Calculated properties

AgAlCl$_{4}$ (silver tetrachloroaluminate) (C2/m, No. 12), 2D sheet, thickness of 4 layers by HSE06@PBE => calculated direct band gap 4.667 eV
TiSe2O6 (P21/c) by r2SCAN+rVV10 (remark: doubtful: it includes the strain energy of another functional's geometry) => enthalpy of formation -1.71 eV per atom
Ca6AsNSb2 (Fm-3m) by PBE (remark: doubtful: the cell and its end members may not have kept one structure) => mixing energy relative to Ca$_{3}$NSb and Ca$_{3}$AsSb in the Pm$\bar{3}$m structure -10.10 meV atom⁻¹
Li2 Nb1 O6 Ta1 (R$\bar{3}$, No. 148) by PBEsol => elastic constant C$_{13}$ 102.1 GPa, elastic constant C$_{33}$ 283.2 GPa, elastic constant C$_{44}$ 110.7 GPa, Poisson's ratio ν$_{H}$ in the Hill approximation 0.224, aggregate compressional wave velocity V$_{P}$ 6.801 km s⁻¹, polycrystalline transverse sound velocity 4.055 km s⁻¹
B4 N3 P1 (R$\bar{3}$m, No. 166), 2D sheet, thickness of 5 layers by r2SCAN (remark: doubtful) => E$_{vac}$ − E$_{CBM}$ 2.95 eV
MgZnO2 (Pmn21) by MACE-MPA-0 (machine-learned potential) => average volume per atom 12.3 Å3/atom
Cr$_{3}$Si (trichromium silicide) (Pm$\bar{3}$n, No. 223), Ti-for-Cr substitution ($\mathrm{Ti_{Cr}}$), 1 of 24 replaced by LAK => density of electronic states g(E) within roughly 0.4 eV on either side of the Fermi level 0.612 states/eV per atom
Fe2 Mn1 Ni1 (Pmmm, No. 47) by PET-OMat-S (machine-learned potential) => average volume per atom 11.3 Å3/atom
Zr4C3N (R-3m) by PBE => average volume per atom 12.9 Å3/atom
LiOs2AgO6 (R32), B substituting for O (next to 1 Li and 2 Os), 1 in 24 by MACE-MPA-0 (machine-learned potential) => substitution energy E$_{sub}$ 2.34 eV
ScAuGe (F-43m), (110) surface, 4.4 Å film by PBE => specific surface energy 1.20 J/m²
(001)-oriented rock-salt hafnium(III) nitride surface, thickness t = 4.5 Å by r2SCAN => work function 2.68 eV; vs experimental value: HfN (Fm-3m): work function 3.7 eV
Cd1 O6 Sr5 (Pmmm, No. 47), neutral Sr vacancy ($\mathrm{V_{Sr}}$) (site 3 of 3), cell size N$_{atoms}$ = 24 by PBE => total magnetization of the cell 1.995 Bohr magnetons, largest local spin magnetic moment μ$_{spin}$ 0.258 Bohr magnetons
(10$\bar{1}$0)-oriented Ga2 In1 O6 Sc1 surface (P$\bar{3}$m1, No. 164), thickness t = 11.5 Å by PBE => ionization potential (IP) 6.46 eV
Al2 In3 N5 (R3m, No. 160), Pb-for-In substitution ($\mathrm{Pb_{In}}$) (site 2 of 3), 1 of 12 replaced by PBE0 => calculated largest spacing between adjacent energy levels near the Fermi level 0.723 eV, calculated HOMO-LUMO energy gap ΔE$_{HL}$ 0.000 eV; vs experimental value: Al0.40In0.60N (alloy, P63mc): optical gap 2.3 eV (film, 298 K, apparent gap, high residual carrier concentration, optical transmittance)
(11$\bar{2}$0)-oriented Al2 Cu1 surface (P$\bar{3}$m1, No. 164), thickness t = 5.7 Å by EAM (force field) => specific surface energy 1.26 J/m²